Within DFT (r2SCAN), Co4Zr6GeSi5 (Cm, No. 8) is found to have a density of states within about 0.4 eV of the Fermi level of 0.693 states/eV per atom.
Within DFT (r2SCAN), a thin film exposing the (001) face of yttrium arsenide (YAs) (around 12 angstroms thick, outermost yttrium swapped out for lanthanum) is found to have a work function of 3.2 eV.